Calculated properties

amorphous indium gallium zinc oxide with an atomic ratio of In:Ga:Zn = 1:2:1, In atom (bonded to 6 O; 3.98 Å from the defect) at an O vacancy (charge +2; the missing O was bonded to 2 In and 1 Ga; nearest metals Ga at 2.0 Å, In at 2.0 Å, In at 2.9 Å, In at 3.4 Å and Ga at 3.5 Å) | DFT-r2SCAN (remark: not checked against measurements; a learned potential made the glass; includes a lasting rearrangement of the glass; without the cell's charged background, about 0.2 eV higher per unit of positive charge; with the core hole its sign may differ) | ΔE_B(In 1s, initial state) with respect to the pristine-film In average: -0.28 eV | initial-state ΔBE(In 1s) vs. the same atom without the defect: -0.16 eV
low-density amorphous InGaZnO₄ (5.53 g/cm³), In atom (bonded to 5 O; 3.81 Å from the defect) at interstitial H (charge -1; as H on metal; nearest metals In at 2.0 Å, In at 2.0 Å, Zn at 2.4 Å, Zn at 2.9 Å and In at 3.1 Å) | DFT-r2SCAN (remark: not checked against measurements; a learned potential made the glass; usually not the lowest form at this charge; without the cell's charged background, about 0.2 eV higher per unit of positive charge; with the core hole its sign may differ) | ΔE_B(In 1s, initial state) with respect to the pristine-film In average: -0.34 eV | initial-state ΔBE(In 1s) vs. the same atom without the defect: -0.10 eV
amorphous indium gallium zinc oxide with an atomic ratio of In:Ga:Zn = 3:1:1, In atom (bonded to 5 O; 3.24 Å from the defect) at interstitial H (charge -1; as H on metal; nearest metals In at 1.9 Å, In at 2.1 Å, In at 2.9 Å, In at 3.2 Å and In at 3.7 Å) | DFT-r2SCAN (remark: not checked against measurements; a learned potential made the glass; usually not the lowest form at this charge; includes a lasting rearrangement of the glass; without the cell's charged background, about 0.2 eV higher per unit of positive charge; with the core hole its sign may differ) | ΔE_B(In 1s, initial state) with respect to the pristine-film In average: 0.10 eV | initial-state ΔBE(In 1s) vs. the same atom without the defect: -0.07 eV
amorphous In-Ga-Zn oxide (In:Ga:Zn = 1:1:2), In atom (bonded to 5 O; 3.11 Å from the defect) at an O vacancy (charge 0; the missing O was bonded to 2 Ga and 1 Zn; nearest metals Ga at 1.4 Å, Ga at 1.4 Å, Zn at 2.1 Å, In at 3.1 Å and Zn at 3.2 Å) | DFT-r2SCAN (remark: not checked against measurements; a learned potential made the glass; with the core hole its sign may differ) | ΔE_B(In 1s, initial state) with respect to the pristine-film In average: 0.14 eV | initial-state ΔBE(In 1s) vs. the same atom without the defect: 0.10 eV
amorphous indium gallium zinc oxide with an atomic ratio of In:Ga:Zn = 5:1:3, In atom (neighbours O at 2.13, 2.23, 2.24, 2.25, 2.26 and 2.29 Å; nearest metal Ga at 3.34 Å; 2.57 Å from the defect) at interstitial H (charge +1; as a hydroxyl; nearest metals In at 2.6 Å, Zn at 2.6 Å, In at 2.6 Å, In at 2.6 Å and In at 2.7 Å) | DFT-r2SCAN (remark: not checked against measurements; a learned potential made the glass; without the cell's charged background, about 0.2 eV higher per unit of positive charge; with the core hole its sign may differ) | ΔE_B(In 1s, initial state) with respect to the pristine-film In average: 0.33 eV | initial-state ΔBE(In 1s) vs. the same atom without the defect: 0.40 eV
amorphous In-Ga-Zn oxide (In:Ga:Zn = 2:1:1), In atom (with a share of the trapped electrons; neighbours O at 2.08, 2.09 and 2.17 Å; nearest metal Zn at 2.86 Å; 1.47 Å from the defect) at an O vacancy (charge 0; the missing O was bonded to 1 In, 1 Ga and 2 Zn; nearest metals In at 1.5 Å, Ga at 1.8 Å, Zn at 1.8 Å, Zn at 2.8 Å and Ga at 3.7 Å) | DFT-r2SCAN (remark: not checked against measurements; a learned potential made the glass; with the core hole its sign may differ) | ΔE_B(In 1s, initial state) with respect to the pristine-film In average: 0.25 eV | initial-state ΔBE(In 1s) vs. the same atom without the defect: 0.51 eV
amorphous indium gallium zinc oxide with an atomic ratio of In:Ga:Zn = 2:3:1, In atom (bonded to 5 O; 2.83 Å from the defect) at an O vacancy holding two H (charge +2; as one H on metal and a hydroxyl; the missing O was bonded to 2 In, 1 Ga and 1 Zn; nearest metals Ga at 1.8 Å, In at 2.2 Å, Zn at 2.5 Å, In at 2.5 Å and In at 3.6 Å) | DFT-r2SCAN (remark: not checked against measurements; a learned potential made the glass; without the cell's charged background, about 0.2 eV higher per unit of positive charge; with the core hole its sign may differ) | ΔE_B(In 1s, initial state) with respect to the pristine-film In average: 0.43 eV | initial-state ΔBE(In 1s) vs. the same atom without the defect: 0.47 eV
amorphous indium gallium zinc oxide with an atomic ratio of In:Ga:Zn = 4:1:1, In atom (with a share of the trapped electrons; neighbours O at 2.11, 2.15, 2.17 and 2.31 Å; nearest metal In at 2.97 Å; 2.84 Å from the defect) at interstitial H (charge -1; as a hydroxyl; nearest metals In at 2.4 Å, Zn at 2.6 Å, In at 2.8 Å, In at 2.8 Å and In at 3.1 Å) | DFT-r2SCAN (remark: not checked against measurements; a learned potential made the glass; metals trap two of the electrons, and in HSE06 such forms are almost never as stable as charge +1; includes a lasting rearrangement of the glass; without the cell's charged background, about 0.2 eV higher per unit of positive charge; with the core hole its sign may differ) | ΔE_B(In 1s, initial state) with respect to the pristine-film In average: 0.12 eV | initial-state ΔBE(In 1s) vs. the same atom without the defect: 0.02 eV
amorphous indium gallium zinc oxide with an atomic ratio of In:Ga:Zn = 5:1:6, In atom (neighbours O at 2.12, 2.15, 2.17 and 2.26 Å; H at 1.85 Å; nearest metal Zn at 3.14 Å; 1.85 Å from the defect) at an O vacancy holding two H (charge 0; as two H on metals; the missing O was bonded to 1 In, 1 Ga and 1 Zn; nearest metals Zn at 1.9 Å, Ga at 1.9 Å, In at 2.3 Å, Zn at 3.4 Å and Zn at 3.5 Å) | DFT-r2SCAN (remark: not checked against measurements; a learned potential made the glass; with the core hole its sign may differ) | ΔE_B(In 1s, initial state) with respect to the pristine-film In average: 0.38 eV | initial-state ΔBE(In 1s) vs. the same atom without the defect: 0.02 eV
amorphous In-Ga-Zn oxide (In:Ga:Zn = 1:3:2), In atom (bonded to 6 O; 3.07 Å from the defect) at interstitial H (charge -1; as a hydroxyl; nearest metals Zn at 2.4 Å, Zn at 2.5 Å, Ga at 2.5 Å, Zn at 2.8 Å and In at 3.1 Å) | DFT-r2SCAN (remark: not checked against measurements; a learned potential made the glass; metals trap two of the electrons, and in HSE06 such forms are almost never as stable as charge +1; includes a lasting rearrangement of the glass; without the cell's charged background, about 0.2 eV higher per unit of positive charge; with the core hole its sign may differ) | ΔE_B(In 1s, initial state) with respect to the pristine-film In average: -0.02 eV | initial-state ΔBE(In 1s) vs. the same atom without the defect: -0.16 eV
a-In-Ga-O (cation ratio In:Ga = 1:1), In atom (bonded to 5 O; 3.58 Å from the defect) at interstitial H (charge -1; as a hydroxyl; nearest metals Ga at 2.4 Å, In at 2.6 Å, In at 2.7 Å, Ga at 2.8 Å and Ga at 2.9 Å) | DFT-r2SCAN (remark: not checked against measurements; a learned potential made the glass; the structure isn't a minimum in HSE06; metals trap two of the electrons, and in HSE06 such forms are almost never as stable as charge +1; includes a lasting rearrangement of the glass; without the cell's charged background, about 0.2 eV higher per unit of positive charge; with the core hole its sign may differ) | ΔE_B(In 1s, initial state) with respect to the pristine-film In average: -0.37 eV | initial-state ΔBE(In 1s) vs. the same atom without the defect: -0.16 eV
amorphous indium gallium zinc oxide with an atomic ratio of In:Ga:Zn = 10:1:1, In atom (bonded to 5 O; to 6 O without the defect; 2.36 Å from the defect) at an O vacancy holding one H (charge +1; as H on metal; the missing O was bonded to 3 In; nearest metals In at 2.1 Å, In at 2.3 Å, In at 2.4 Å, In at 2.9 Å and Zn at 3.2 Å) | DFT-r2SCAN (remark: not checked against measurements; a learned potential made the glass; without the cell's charged background, about 0.2 eV higher per unit of positive charge; with the core hole its sign may differ) | ΔE_B(In 1s, initial state) with respect to the pristine-film In average: 0.36 eV | initial-state ΔBE(In 1s) vs. the same atom without the defect: 0.54 eV
a-In-Zn-O (cation ratio In:Zn = 1:3), In atom (bonded to 5 O; 3.18 Å from the defect) at an O vacancy holding two H (charge 0; as two H on metals; the missing O was bonded to 1 In and 3 Zn; nearest metals Zn at 1.9 Å, Zn at 2.1 Å, Zn at 2.2 Å, In at 2.3 Å and Zn at 3.0 Å) | DFT-r2SCAN (remark: not checked against measurements; a learned potential made the glass; with the core hole its sign may differ) | ΔE_B(In 1s, initial state) with respect to the pristine-film In average: 0.16 eV | initial-state ΔBE(In 1s) vs. the same atom without the defect: -0.07 eV
a-In-Ga-O (cation ratio In:Ga = 3:1), In atom (bonded to 6 O; 3.36 Å from the defect) at an O vacancy holding one H (charge +1; as H on metal; the missing O was bonded to 1 In and 2 Ga; nearest metals Ga at 2.1 Å, In at 2.3 Å, Ga at 2.7 Å, Ga at 3.3 Å and In at 3.5 Å) | DFT-r2SCAN (remark: not checked against measurements; a learned potential made the glass; without the cell's charged background, about 0.2 eV higher per unit of positive charge; with the core hole its sign may differ) | ΔE_B(In 1s, initial state) with respect to the pristine-film In average: 0.49 eV | initial-state ΔBE(In 1s) vs. the same atom without the defect: -0.07 eV
amorphous indium gallium zinc oxide with an atomic ratio of In:Ga:Zn = 3:1:2, In atom (bonded to 6 O; 2.77 Å from the defect) at interstitial H (charge -1; as a hydroxyl; nearest metals In at 2.7 Å, In at 2.8 Å, In at 2.8 Å, Ga at 2.9 Å and Zn at 3.3 Å) | DFT-r2SCAN (remark: not checked against measurements; a learned potential made the glass; it may ionize in a larger cell; metals trap two of the electrons, and in HSE06 such forms are almost never as stable as charge +1; without the cell's charged background, about 0.2 eV higher per unit of positive charge; with the core hole its sign may differ) | ΔE_B(In 1s, initial state) with respect to the pristine-film In average: -0.05 eV | initial-state ΔBE(In 1s) vs. the same atom without the defect: 0.16 eV
amorphous indium gallium zinc oxide with an atomic ratio of In:Ga:Zn = 2:2:1, In atom (bonded to 6 O; to 5 O without the defect; 2.62 Å from the defect) at interstitial H (charge -1; as a hydroxyl; nearest metals In at 2.6 Å, In at 2.6 Å, In at 2.8 Å, Zn at 3.1 Å and In at 3.2 Å) | DFT-r2SCAN (remark: not checked against measurements; a learned potential made the glass; metals trap two of the electrons, and in HSE06 such forms are almost never as stable as charge +1; includes a lasting rearrangement of the glass; without the cell's charged background, about 0.2 eV higher per unit of positive charge; with the core hole its sign may differ) | ΔE_B(In 1s, initial state) with respect to the pristine-film In average: 0.00 eV | initial-state ΔBE(In 1s) vs. the same atom without the defect: -0.38 eV
a-In-Zn-O (cation ratio In:Zn = 5:1), In atom (neighbours O at 1.97, 2.00, 2.03 and 2.22 Å; nearest metal In at 3.00 Å; 2.42 Å from the defect) at an O vacancy (charge +2; the missing O was bonded to 1 In and 2 Zn; nearest metals In at 2.4 Å, Zn at 2.4 Å, Zn at 2.7 Å, In at 3.6 Å and In at 3.7 Å) | DFT-r2SCAN (remark: not checked against measurements; a learned potential made the glass; without the cell's charged background, about 0.2 eV higher per unit of positive charge; with the core hole its sign may differ) | ΔE_B(In 1s, initial state) with respect to the pristine-film In average: 0.57 eV | initial-state ΔBE(In 1s) vs. the same atom without the defect: 1.09 eV
amorphous In-Ga-Zn oxide (In:Ga:Zn = 4:2:3), In atom (bonded to 5 O; 3.81 Å from the defect) at an O vacancy holding one H (charge +1; as H on metal; the missing O was bonded to 3 In and 1 Zn; nearest metals In at 2.1 Å, In at 2.3 Å, Zn at 2.4 Å, In at 2.7 Å and Zn at 3.1 Å) | DFT-r2SCAN (remark: not checked against measurements; a learned potential made the glass; without the cell's charged background, about 0.2 eV higher per unit of positive charge; with the core hole its sign may differ) | ΔE_B(In 1s, initial state) with respect to the pristine-film In average: -0.02 eV | initial-state ΔBE(In 1s) vs. the same atom without the defect: 0.20 eV
amorphous indium gallium zinc oxide with an atomic ratio of In:Ga:Zn = 2:1:2, In atom (bonded to 5 O; 3.86 Å from the defect) at interstitial H (charge +1; as a hydroxyl; nearest metals In at 2.6 Å, Zn at 2.7 Å, In at 2.7 Å, In at 2.7 Å and In at 2.8 Å) | DFT-r2SCAN (remark: not checked against measurements; a learned potential made the glass; without the cell's charged background, about 0.2 eV higher per unit of positive charge; with the core hole its sign may differ) | ΔE_B(In 1s, initial state) with respect to the pristine-film In average: -0.43 eV | initial-state ΔBE(In 1s) vs. the same atom without the defect: 0.08 eV
amorphous In₂O₃ (a-In₂O₃), In atom (bonded to 6 O; 3.54 Å from the defect) at interstitial H (charge -1; as a hydroxyl; nearest metals In at 2.6 Å, In at 2.7 Å, In at 3.0 Å, In at 3.2 Å and In at 3.2 Å) | DFT-r2SCAN (remark: not checked against measurements; a learned potential made the glass; it may ionize in a larger cell; metals trap two of the electrons, and in HSE06 such forms are almost never as stable as charge +1; includes a lasting rearrangement of the glass; without the cell's charged background, about 0.2 eV higher per unit of positive charge; with the core hole its sign may differ) | ΔE_B(In 1s, initial state) with respect to the pristine-film In average: -0.12 eV | initial-state ΔBE(In 1s) vs. the same atom without the defect: 0.04 eV
amorphous indium gallium zinc oxide with an atomic ratio of In:Ga:Zn = 1:3:6, In atom (bonded to 6 O; to 5 O without the defect; 3.95 Å from the defect) at an O vacancy holding one H (charge -1; as H on metal; the missing O was bonded to 1 In and 2 Zn; nearest metals Zn at 1.8 Å, In at 2.1 Å, Zn at 2.8 Å, Zn at 2.8 Å and Zn at 3.0 Å) | DFT-r2SCAN (remark: not checked against measurements; a learned potential made the glass; it may ionize in a larger cell; metals trap two of the electrons, and in HSE06 such forms are almost never as stable as charge +1; without the cell's charged background, about 0.2 eV higher per unit of positive charge; with the core hole its sign may differ) | ΔE_B(In 1s, initial state) with respect to the pristine-film In average: -0.15 eV | initial-state ΔBE(In 1s) vs. the same atom without the defect: 0.15 eV
amorphous In-Ga oxide (In:Ga = 1:5), In atom (bonded to 5 O; 3.82 Å from the defect) at an O vacancy (charge +2; the missing O was bonded to 3 Ga; nearest metals Ga at 1.7 Å, Ga at 2.1 Å, Ga at 2.2 Å, Ga at 2.4 Å and Ga at 3.2 Å) | DFT-r2SCAN (remark: not checked against measurements; a learned potential made the glass; without the cell's charged background, about 0.2 eV higher per unit of positive charge; with the core hole its sign may differ) | ΔE_B(In 1s, initial state) with respect to the pristine-film In average: 0.42 eV | initial-state ΔBE(In 1s) vs. the same atom without the defect: 0.10 eV
amorphous In-Ga-Zn oxide (In:Ga:Zn = 3:2:1), In atom (bonded to 4 O; 2.67 Å from the defect) at interstitial H (charge -1; as H on metal; nearest metals Ga at 1.6 Å, In at 2.5 Å, In at 2.7 Å, Ga at 3.2 Å and Ga at 3.3 Å) | DFT-r2SCAN (remark: not checked against measurements; a learned potential made the glass; usually not the lowest form at this charge; includes a lasting rearrangement of the glass; without the cell's charged background, about 0.2 eV higher per unit of positive charge; with the core hole its sign may differ) | ΔE_B(In 1s, initial state) with respect to the pristine-film In average: 0.20 eV | initial-state ΔBE(In 1s) vs. the same atom without the defect: 0.11 eV
a-In-Zn-O (cation ratio In:Zn = 1:1), In atom (bonded to 5 O; to 6 O without the defect; 2.35 Å from the defect) at an O vacancy (charge +2; the missing O was bonded to 4 In; nearest metals In at 2.3 Å, In at 2.3 Å, In at 2.3 Å, In at 2.5 Å and In at 3.3 Å) | DFT-r2SCAN (remark: not checked against measurements; a learned potential made the glass; the structure isn't a minimum in HSE06; includes a lasting rearrangement of the glass; without the cell's charged background, about 0.2 eV higher per unit of positive charge; with the core hole its sign may differ) | ΔE_B(In 1s, initial state) with respect to the pristine-film In average: 0.23 eV | initial-state ΔBE(In 1s) vs. the same atom without the defect: 0.21 eV